Computed values

* BiCsF6 [R-3]: PBE0 ΔE_f -2.29 eV per atom
* Os9Ta3Lu4 [Pm-3m]: r2SCAN ΔE_f -0.23 eV per atom
* Ni8Rb9O17 [Imm2], compare: mixture: RPBE DFT-RPBE band gap energy E_g 0.00 eV
* TlNaO2 [R-3m]: HSE06 calculated E_g^dir 1.95 eV
* WSrO4 [I4_1/amd]: HSE06 calculated E_g^dir 6.15 eV
* Ru2ThGe2 [I4/mmm]: r2SCAN net magnetic moment μ 0.00 Bohr magnetons per atom
* USbP [P4/nmm]: r²SCAN+rVV10 atomic volume 23.3 A^3/atom
* PdTiSi [Pnma]: r2SCAN shear modulus of elasticity 94.5 GPa, elastic modulus 241 GPa
* Cr2GaRbO8 [C2/m]: r2SCAN calculated band gap E_g 2.66 eV
* RhLiS2 [R-3m]: r2SCAN bulk modulus B 74 GPa
* Pb3Te2Se [P-3m1]: r²SCAN+rVV10 mass density 8.18 g/cc, energy above the convex hull of competing phases 7 meV/atom, cohesive energy (E_coh) 3.38 eV per atom
* wolframite-type ReMnO4 [P2/c]: r2SCAN maximum spin polarization of the current over all directions 0.0 %, largest altermagnetic band splitting 0.00 eV, mean altermagnetic band splitting 0.000 eV
* NaCrS2O8 [C2/m]: r²SCAN+U mass density 3.07 g/cc
* IrNaO3 [R-3]: r²SCAN+rVV10 mass density 7.11 g/cc, energy above the convex hull of competing phases 25 meV/atom, cohesive energy (E_coh) 4.65 eV per atom
* BaHgSiTe4 [I-4]: HSE06+D3 calculated band gap E_g 0.64 eV
* Ga2NiCe [Cmmm]: r2SCAN atomic volume 19.0 A^3/atom